PBE0-D3(BJ)/SMD//B3LYP-D4 gives the aqueous cleavage of the Ge-H bond of GeH(GeH3)2-H (a cluster model of germanium) by HO2⁻ (keeping its O-O bond) (3 further explicit waters, etchant at 1 mol/L, an alternative to the lowest path found, direct path with no adduct) (remark: this method missed its lab check; ωB97M-V's barriers for Ge and SiGe are far above those from measured etch rates) a ΔG‡(25 °C, largest rise from reactants or any earlier minimum) of 126.3 kJ mol⁻¹. r2SCAN gives an In atom (bonded to 6 O at 2.03 to 2.26 Å) in amorphous form of In2O3 (defect-free, quenched sample 1) (remark: such values missed their lab check, which had only other elements; a learned potential made the glass; the sign means little, as η is near 1) a ¹¹⁵In NMR quadrupolar coupling parameter C_Q of 182 MHz and an electric field gradient asymmetry parameter of 0.92. HSE06 gives an O vacancy with added N near the interface of amorphous Al2O3 on amorphous In3GaZn2O8 (0.4 Å into the amorphous Al2O3 from interface 1) (remark: one site in one model; not checked against measurements) an energy gain on capture of a free N atom (positive if bound) without change of the charge state +1 of 4.38 eV and an energy gain on capture of a free N atom (positive if bound) without change of the charge state 0 of 5.52 eV. transition-state theory on RPBE//r²SCAN+rVV10 predicts that the ligand transfer O* + SO2Cl2 → O-SO2Cl* + Cl*, which hands Cl to a top Hf atom (originally bonded to 5 O) on bare a-HfO2 slab (1.19 nm² cell) (remark: not checked against measurements; one patch of a glass that a learned potential made; this method's largest rise lies between other states) has a log10 of the gas-surface reaction rate per open site in s⁻¹ at 1 Torr and 150 °C, gas phase as the initial state of -7.2, a log10 of the gas-surface reaction rate per open site in s⁻¹ at 1 Torr and 250 °C, gas phase as the initial state of -5.8 and a log10 of the gas-surface reaction rate per open site in s⁻¹ at 1 Torr and 350 °C, gas phase as the initial state of -4.8. harmonic transition-state theory on optB88-vdW//rev-vdW-DF2 gives the elementary step CH2C(N)CHO* + O* → CH2C(N)CO* + OH* on Cu(111) (remark: the same calculation in rev-vdW-DF2 missed its lab check on barriers) a 200 °C forward rate constant per site at unit coverages, log10(k/s⁻¹) of 0.5, a 300 °C forward rate constant per site at unit coverages, log10(k/s⁻¹) of 2.8, a 400 °C forward rate constant per site at unit coverages, log10(k/s⁻¹) of 4.5 and a lg(k_rev/s⁻¹) at 300 °C, site-normalised, unit coverages of 4.8. r2SCAN predicts that the 13 O atoms (those within 4 Å of the defect) at interstitial H (charge -1; as H on metal; nearest metals Zn at 1.5 Å, In at 2.0 Å, In at 3.3 Å, Zn at 3.6 Å and In at 3.7 Å) in amorphous In-Ga-Zn oxide (In:Ga:Zn = 1:1:2) (remark: not checked against measurements; a learned potential made the glass; usually not the lowest form at this charge; includes a lasting rearrangement of the glass; without the cell's charged background, about 0.2 eV higher per unit of positive charge) has a mean initial-state chemical shift in O 1s binding energy with respect to the same sites in the defect-free host of -0.14 eV. HSE06 on r²SCAN+rVV10 geometries predicts that Ti impurity replacing Hf at the 180° DW on (100) in the polar o-phase (Pca2_1) of Hf0.5Zr0.5O2 (with the tetragonal pattern reversed and the polar layers in register, cations ordered in planes that alternate along c, charge 0, defect at (0, 0, 0) of the non-polar parent's cell, one defect per 51 Å² of wall) (remark: not checked against measurements) has a magnitude of the defect energy difference between the two domains of 0.003 eV. HSE06 predicts that atomic sulfur adsorbed on suspended monolayer 2H-MoS2 subjected to 2% equibiaxial tension (remark: such sites, shapes and spins missed their lab check) has a net spin magnetic moment (q = 0) of 0.0 Bohr magnetons.